Computed values

A defect pair of a N-on-O substitution and F at an interstitial site (N(O)–F(i)) in alpha-quartz SiO2 (charge -1, C1 symmetry, local vibrational mode: the only one, an asymmetric Si-N-Si stretch, in a phonon gap) was studied in r2SCAN, where its proportion of the vibrational mode's kinetic energy localised on the nitrogen of the defect equals 0.55, its kinetic energy fraction of the mode localized on a Si neighbor at 1.69 Å from the defect N equals 0.14, its kinetic energy fraction of the mode localized on an O atom near the defect equals 0.08, its kinetic energy fraction of the mode localized on a Si neighbor at 1.73 Å from the defect F equals 0.06 and its vibration angle of the defect's N atom with respect to the c-axis equals 62 degrees.
Within r²SCAN ΔSCF, an O atom (neighbours Ga at 1.96 Å (which has 6 O), In at 2.10 Å (6 O), In at 2.14 Å (5 O); 2.59 Å from the defect) at interstitial H (charge -1; as H on metal; nearest metals In at 1.8 Å, In at 1.8 Å, Ga at 2.7 Å, Ga at 3.1 Å and In at 3.2 Å) in amorphous-phase InGaZnO4 (remark: not checked against measurements; a learned potential made the glass; usually not the lowest form at this charge; without the cell's charged background, about 0.2 eV higher per unit of positive charge) is found to have a XPS chemical shift ΔE_b of the O 1s level relative to its mean in the defect-free film of -1.01 eV.